When one impact of a neutral 25 eV Ar atom on Br/Si(100)-(2×1) (two Br per dimer, one on each atom) (incident along the normal, aimed at a point 0.1 Å from the highest atom, which is Br, on a line that passes 0.10 Å from Br 2.1 Å above the top and 0.70 Å from Si at the top, slab at 0 K, depths below the host's highest atom, negative above it) is calculated with r2SCAN molecular dynamics (remark: one trajectory, not a mean), the depth coordinate of the projectile at time 1.2 fs is -5.97 Å, the depth coordinate of the projectile at time 7.1 fs is -5.32 Å, the depth coordinate of the projectile at time 13 fs is -4.67 Å, the depth coordinate of the projectile at time 19.2 fs is -4.03 Å, the depth coordinate of the projectile at time 26.8 fs is -3.50 Å and the depth coordinate of the projectile at time 33.9 fs is -3.56 Å. When an O atom (bonded to 2 In and 1 Ga; 2.86 Å from the defect) at an O vacancy holding one H (charge -1; as H on metal; the missing O was bonded to 2 Ga and 1 Zn; nearest metals In at 2.0 Å, In at 2.1 Å, In at 2.4 Å, Ga at 2.8 Å and Ga at 3.5 Å) in am-InGaZnO4 is calculated with HSE06 on r2SCAN geometries (remark: such values missed their lab check; a learned potential made the glass; it may ionize in a larger cell; metals trap two of the electrons, and in HSE06 such forms are almost never as stable as charge +1), the NQCC C_Q for ¹⁷O is -4.87 MHz. We ran r2SCAN-D4//ωB97X-D3(BJ) on the gas-phase dissociative electron attachment e⁻ + BuPO3H2 → nBu⁻ + PO(OH)2 (parent molecule: butylphosphonic acid) (remark: not checked against measurements) and found that its Eth (thermochemical, 0 K) is 3.71 eV. We ran RPBE//r2SCAN+rVV10 on the reaction BH3(g) + H* → BH2* + H2(g) (exchange with a surface group; the two bonds swap partners) at a surface Si atom on H-covered Si(001)-2×1, with one P atom just under the site (2.36 nm² cell) (remark: not checked against measurements) and found that its reactant adsorption energy (negative if bound) is -0.43 eV and its reaction energy after desorption of the gaseous product, relative to the separated reactants is -0.26 eV. We ran DFT-r2SCAN on an In atom (with a share of the trapped electrons; neighbours O at 2.18, 2.22, 2.24, 2.32 and 2.36 Å; nearest metal In at 2.90 Å; 6.36 Å from the defect) at interstitial H (charge -1; as a hydroxyl; nearest metals In at 2.7 Å, In at 2.9 Å, In at 2.9 Å, In at 3.0 Å and In at 3.2 Å) in amorphous In2O3 (remark: such values missed their lab check, which had only other elements; a learned potential made the glass; the structure isn't a minimum in HSE06; it may ionize in a larger cell; metals trap two of the electrons, and in HSE06 such forms are almost never as stable as charge +1; includes a lasting rearrangement of the glass; the sign means little, as η is near 1) and found that its ¹¹⁵In C_Q is -114 MHz and its η (EFG) is 0.74. When a free pair of neutral hydrogen and zirconium atoms (lowest electronic state found, positive when Zr carries the partial positive charge) is calculated with scalar-relativistic r2SCAN, the dipole moment at a separation of 0.6 Å is 0.47 D, the dipole moment at a separation of 0.7 Å is 0.68 D, the dipole moment at a separation of 0.8 Å is 0.82 D, the dipole moment at a separation of 0.9 Å is 0.92 D, the dipole moment at a separation of 1 Å is 0.98 D and the dipole moment at a separation of 1.1 Å is 1.01 D. When the reaction OH* + EtOH → OEt* + H2O (EtOH = ethanol) on a-SiO2 with a surface OH coverage of 4.1 per nm² (supercell area of 1.45 nm²) is calculated with rev-vdW-DF2//r2SCAN+rVV10 (remark: not checked against measurements; one patch of a glass that a learned potential made; the gaseous product is hardly bound there; the slab has a lower form), the adsorbed-product state energy with respect to the isolated reactants is -0.14 eV. We ran DFT-r2SCAN on Ru in P63/mmc (in compression along [2-1-10], other stresses relaxed) and found that its (V − V0)/V0 at 12% strain in compression is -5.8 %. When the reaction CHCC* → CH* + C2* on Mo(321) is calculated with harmonic transition-state theory on rev-vdW-DF2 (remark: this method missed its lab check on barriers), the log10(kf/s⁻¹) at 200 °C is 5.5, the log10(kf/s⁻¹) at 300 °C is 6.8, the log10(kf/s⁻¹) at 400 °C is 7.7 and the log10(k_rev/s⁻¹) at 300 °C, per site at unit coverages is 3.9. When a polar o-phase (Pca21) HfO2 (111) film with 2 layers of metal ions and vacuum on both sides (c-axis polarization, per 45 Å² cell: 1 extra OH⁻ on the positive side, 1 extra H⁺ on the negative side) is calculated with one-shot HSE06 on r2SCAN+rVV10 orbitals and geometries (remark: not checked against measurements), the surface energy σ (mean of both faces, relative to the crystal and free H2O at 0 K) is 0.95 J/m2, the energy with respect to the bulk monoclinic (P21/c) phase and isolated H2O at 0 K is 738.8 meV per cation, the parent bulk phase energy with the monoclinic (P21/c) bulk set to zero is 71.9 meV per cation and the E(products) − E(reactants) per pair of charges put on the faces when the bare slab takes up H2O is -1.557 eV. When Cl substituting for Al at the Σ9 (221)[1-10] symmetric tilt grain boundary in CsCl-type RuAl (substituting on the most open Al site, one solute atom per 0.80 nm²) is calculated with DFT-r2SCAN (remark: not checked against measurements), the segregation energy relative to a substitutional site in bulk RuAl (negative = favorable segregation) is -1.19 eV. We ran r2SCAN+rVV10 on the reaction O-H* + Ru(chd)(CO)3 → O-Ru(CO)3(chd·H)* (Ru(chd)(CO)3 = tricarbonyl(1,3-cyclohexadiene)ruthenium) on a-Al2O3 with a surface OH coverage of 7.2 per nm² (supercell area of 1.11 nm²) (remark: one patch of a glass that a learned potential made; the slab has a lower form) and found that its length of the new H-C bond in the product is 1.08 Å and its length of the new Ru-O bond in the product is 2.17 Å.